Computed values

compound, space group, case, method, remark, loss of lattice thermal conductivity (LTC) at 300 K [%], defect contribution to the thermal resistivity at 300 K [m K/kW]
indium arsenide InAs, -, "vacancy on the As sublattice, charge +3, no free-carrier scattering, 1e20 defects/cm³", HSE06 (partly with r2SCAN force constants) + T-matrix and Boltzmann transport, the same calculation in r2SCAN missed its lab check on dopants that give free carriers; the defect's scattering is probably a little low; a lower structure may have been missed; this charge state may not be the stable one, 66, 71
zinc-blende BP, F-43m, "Cl on P's site, charge +2, no free-carrier scattering, 1e20 defects/cm³", PBEsol (partly with r2SCAN force constants) + T-matrix and Boltzmann transport, "the same calculation in r2SCAN missed its lab check on dopants that give free carriers; from a small supercell, whose images affect the defect strongly", 64, 3.6
4H-SiC, -, "Sb-on-C substitution, 4H polytype, hexagonal (h) C site, neutral, 1 unpaired electron, 1e20 defects/cm³, averaged over directions", PBEsol (partly with r2SCAN force constants) + T-matrix and Boltzmann transport, "the same calculation in r2SCAN missed its lab check; leaves out scattering by the defect's spin or reorientation; from a small supercell, whose images affect the defect strongly; sensitive to a small gap between the defect's levels", 71, 5.6
aluminum arsenide AlAs, -, "S-on-As substitution, charge +1, no free-carrier scattering, 1e20 defects/cm³", HSE06 (partly with r2SCAN force constants) + T-matrix and Boltzmann transport, the same calculation in r2SCAN missed its lab check on dopants that give free carriers; the defect's scattering is probably a little low, 38, 6.2